DFT results

Crystal	Space group	System	Functional	Remark	Formation energy per atom [eV per atom]
monoclinic Zr₄Ti₂Ni₉	Cm, #8	-	MACE-MPA-0 (machine-learned potential)	-	-0.30
tetragonal K₃In₂Br₅	I4/mmm, #139	-	PET-OMat-S (machine-learned potential)	-	-1.44
monoclinic SnGe₅	P2₁/m, #11	-	r²SCAN	-	0.04
VNi2Al	Fm-3m	-	mBEEF	doubtful: it includes the strain energy of another functional's geometry	-0.48
tetragonal CaZnSiGeN₄	I-4, #82	-	WC	-	-0.71
tetragonal Ti₂CrRh	P4/mmm, #123	-	GGA-PBEsol	-	-0.48
tetragonal Mg₂Pd₈Zn	P4/mmm, #123	-	r²SCAN	-	-0.39
ErHCl	R-3m	sheet, 1 layer	r2SCAN+D3(BJ)	-	-1.79
Ni3Se4O10Cl2	C2/m	-	LDA	not the ground state; doubtful: it includes the strain energy of another functional's geometry	-0.77
monoclinic Cd₂Hg₂ZnSe₄S	Cm, #8	-	TM	doubtful: it includes the strain energy of another functional's geometry	-0.38
tetragonal MgLa₂Co₂	P4/mbm, #127	-	rVV10	doubtful: it includes the strain energy of another functional's geometry	-0.06
tetragonal Nb₂Ru₃In	P4/mmm, #123	-	GGA-PBEsol	-	-0.23